C–H bond cleavage in adsorbed cyclopentadienyl to give cyclo[CCHCHCHCH]* + H* on Al/Ru-terminated RuAl(110)
functional: rev-vdW-DF2
remark: not checked against measurements
reaction energy (each species adsorbed separately): 0.02 eV

Al2O3 on In0.5Ga0.5As(001) with As termination, As atom (bonded to 2 Ga at 2.52 Å and 2 In at 2.58 to 2.66 Å; 3.0 Å from the defect's centre; 6.8 Å into the In0.5Ga0.5As from the interface) at interstitial H (charge +1; 9.0 Å into the In0.5Ga0.5As from the interface) in a stack
functional: HSE06 ΔSCF
remark: atoms' shifts narrowly missed their lab check; one small model of the interface; the alloy is an ordered stand-in
core-level As 3d binding-energy shift (relative to the same atom without the defect): 0.35 eV

reaction CpH* → (Cp)* + H* on Ni-terminated δ-Ni2Si(100) (axes b < a < c) precovered with 15.3 Si per nm², in-plane cell area 1.05 nm²
functional: harmonic transition-state theory on optB88-vdW//rev-vdW-DF2
remark: the same calculation in rev-vdW-DF2 missed its lab check on clean surfaces' barriers
log10 of the forward rate constant in s⁻¹ (200 °C): 2.4
log10 of the forward rate constant in s⁻¹ (300 °C): 4.5
log10 of the forward rate constant in s⁻¹ (400 °C): 6.0
log10 of the reaction probability per collision from the gas (300 °C): -2.6

β-Si3N4(0001) with 6.0 NH2 and 6.0 NH per nm², C atom (in a molecule with no bond to the surface; bonded to 2 H, O and C; one of 3 alike) of intact adsorbed (3-aminopropyl)triethoxysilane, coverage 0.67 per nm²
functional: HSE06 ΔSCF on r2SCAN+rVV10 geometries
remark: its lab check passed, but had no case like this
core-level C 1s binding energy (from the vacuum level of the adsorbate-free surface, calibrated to one measured line): 291.13 eV

Mg/Mo co-doped tetragonal ZrO2 (P42/nmc) with 6.25% Mg and 6.25% Mo on the cation sites, 0 GPa, Zr28Mg2Mo2O64 quasirandom supercell, single configuration
functional: r2SCAN+rVV10
remark: not checked against measurements
shortest edge of the pseudocubic cell: 5.074 Å
middle edge of the pseudocubic cell: 5.095 Å
longest edge of the pseudocubic cell: 5.204 Å

reaction Al(CH3)3* → Al(CH3)2* + CH3* on Al-terminated θ-CuAl2(001) precovered with 3.8 (Cp) per nm², in-plane cell area 1.83 nm²
functional: optB88-vdW//rev-vdW-DF2
remark: the same calculation in rev-vdW-DF2 missed its lab check on clean surfaces' barriers; the barrier may be far too high, as the path may not begin at the reactant's lowest pose; the surface itself rearranges; the layer rearranges into a higher form than its reference, and a lower one may exist; the search may have missed a lower arrangement of the layer
energy of the transition state relative to the gas-phase reactant: 0.68 eV

bare (110)-oriented tantalum surface, P atom (bonded to 4 Ta of the surface) of reacted PH3 (split into P (on Ta) and 3 × H (on Ta)), surface coverage 0.81 nm⁻²
functional: r2SCAN+rVV10
remark: other products may be lower
shortest bond length P-Ta (to the surface): 2.43 Å
longest bond length P-Ta (to the surface): 2.93 Å
height above the adsorbate-free surface's top heavy atom: 1.7 Å

cubic ordered AlSb0.75As0.25 (P-43m), arsenic-site chlorine, ordered phase of the alloy
functional: r2SCAN+rVV10
distance from the Cl atom to its nearest neighbour, Al (charge +2): 2.43 Å
displacement of the Cl atom from the lattice site (charge +2): 0.41 Å
distance from the Cl atom to its nearest neighbour, Al (charge 0): 2.38 Å
displacement of the Cl atom from the lattice site (charge 0): 1.14 Å

cubic GaAs (F-43m), As-site Bi at a perfect 60° dislocation with As core, Burgers vector 1/2⟨110⟩, line along ⟨110⟩, glide plane (111), core structure: glide set, with a 5/7 ring and a single period, one defect per 16.0 Å of line
functional: HSE06 on r2SCAN geometries
remark: the same calculation in r2SCAN missed its lab check in Si
binding energy to the dislocation (positive if they attract, charge 0): 0.54 eV

amorphous In-Ga-Zn oxide (In:Ga:Zn = 3:1:2), In atom (bonded to 6 O; to 5 O without the defect; 3.88 Å from the defect) at an O vacancy (charge 0; the missing O was bonded to 4 In; nearest metals In at 2.0 Å, In at 2.1 Å, In at 2.2 Å, In at 2.6 Å and Ga at 3.5 Å)
functional: LAK on r2SCAN geometries
remark: such values missed their lab check, which had only other elements; a learned potential made the glass; includes a lasting rearrangement of the glass
quadrupole coupling C_Q of ¹¹⁵In: -180 MHz

tetragonal (P42/nmc) ZrO2 with Ge on 6.25% of the cation sites and Sn on 6.25% of the cation sites, stress-free, one quasi-random Zr28Ge2Sn2O64 cell
functional: DFT-PBEsol
remark: not checked against measurements
computed band gap (counting any defect levels): 3.43 eV

bond-breaking step CH3CH2OH* → CH2CH2OH* + hydrogen adatom on molybdenum (110) with a preadsorbed N(CH3)2 density of 4.5 nm⁻², in-plane cell area 1.12 nm²
functional: rev-vdW-DF2
remark: this method missed its lab check on clean surfaces' barriers; the layer rearranges into a higher form than its reference, and a lower one may exist; it binds differently on the clean surface
energy of the transition state less that on the clean surface, both relative to the gas: 0.95 eV

bare Rh(111), surface Rh atom (bonded to 9 Rh, and to N of the adsorbate; 0.1 Å above the adsorbate-free surface's top heavy atom; one of 3 alike) beside intact adsorbed NH, coverage 1.01 per nm²
functional: r2SCAN+rVV10
shortest bond length Rh-Rh: 2.64 Å
longest bond length Rh-Rh: 2.75 Å
bond length Rh-N (to the adsorbate): 1.97 Å

aqueous cleavage of the Si-Si bond of SiH(OSiH3)(SiH3)-SiH3 (a cluster model of silicon's native oxide) by water (helped by NH3), associative attack at 1 molar etchant, with 3 more water molecules included explicitly
functional: r2SCAN-D4/SMD//B3LYP-D4
remark: this method missed its lab check
Gibbs energy of the product complex relative to the separated reactants (25 °C): -77.8 kJ/mol

interstitial H in non-crystalline Sn-Zn oxide of metal ratio Sn:Zn = 1:1, sample of 18 electron-trapping sites, Fermi energy at the conduction band edge
functional: hybrid DFT (HSE06)
remark: a learned potential made the glass; not checked against measurements
share of sites whose stable charge is +1: 100 %

wurtzite AlN (P63mc), Be on Al's site next to Be on Al's site, charge -1, Cs symmetry
functional: DFT (r2SCAN)
mean distance from Be to 3 N neighbours (for the defect's Be with the shorter distance to its nearest N): 1.725 Å
mean distance from Be to 3 N neighbours (for the defect's Be with the longer distance to its nearest N): 1.802 Å
net spin moment: 1 μB